Simulation summary

## Mg2MnN2 [C2/m]
r2SCAN results
√⟨u_a²⟩ of Mg at 298 K: 0.078 angstrom
rms displacement of Mg along the b axis at 298 K: 0.068 angstrom
298 K rms displacement ⟨u_c²⟩^(1/2) of magnesium atoms: 0.082 angstrom
√⟨u_a²⟩ of Mn at 298 K: 0.078 angstrom
rms displacement of Mn along the b axis at 298 K: 0.081 angstrom
298 K rms displacement ⟨u_c²⟩^(1/2) of manganese atoms: 0.074 angstrom

## FeCa$_{5}$Si$_{6}$O$_{18}$ [#2]
r2SCAN+U results
√⟨u_a²⟩ of Si at 298 K: 0.065 angstrom
rms displacement of Si along the b axis at 298 K: 0.070 angstrom
298 K rms displacement ⟨u_c²⟩^(1/2) of silicon atoms: 0.070 angstrom
√⟨u_a²⟩ of O at 298 K: 0.091 angstrom
rms displacement of O along the b axis at 298 K: 0.092 angstrom
298 K rms displacement ⟨u_c²⟩^(1/2) of oxygen atoms: 0.099 angstrom